Computed values

* Zn6S5Se (#156): DFT (PBE) theoretical widest gap near the Fermi level 1.469 eV, theoretical gap between filled and empty levels 1.469 eV
* alpha-As, substitutional Bi, 1/32 substitution: DFT (PBEsol) substitution energy 0.34 eV
* TiMn2B6 (R-3m): MACE-MPA-0 (machine-learned potential) formation energy -0.53 eV per atom
* BaAl4 intermetallic (#139), (100)-oriented surface, 4.6 Å thick film: PET-OMAD-S (machine-learned potential) surface energy 0.81 J/m²